Simulation summary

r²SCAN+U gives Sr2CoPdO5 (#36) a bulk/shear modulus ratio of 1.67, a compressional wave velocity of 4.88 km s⁻¹, a transverse speed of sound of 2.81 km s⁻¹, a mean sound speed of 3.12 km s⁻¹, a θ_Debye of 396 K and a minimum lattice thermal conductivity κ_min of 1.1 W/m-K. r2SCAN meta-GGA predicts that Ni3Rh3Pt (#148) has a nearest-neighbour Ni–Ni distance of 2.55 Å, a NN Ni–Rh separation of 2.57 Å and a NN Ni–Pt separation of 2.58 Å. r2SCAN meta-GGA predicts that NiSi2P3 (#44) has a Ni 3d projected DOS at the Fermi level (states/eV per Ni atom) of 0.57, a Si 3p projected DOS at the Fermi level (states/eV per Si atom) of 0.040 and a P 3p projected DOS at the Fermi level (states/eV per P atom) of 0.14. r2SCAN meta-GGA gives NaTlCrO4 (#11) a NN Cr–O separation of 1.63 Å, a NN Na–O separation of 2.37 Å and a NN Tl–O separation of 2.64 Å.